We ran r2SCAN+rVV10 on the (01-120) surface plane of CdAl4Sb4S (space group R3m) (outermost layer a half layer of CdS, subsurface Al4Sb4) and found that its average surface energy is 0.76 J m⁻² and its tensile surface stress averaged over both faces and all in-plane directions is 0.5 N/m.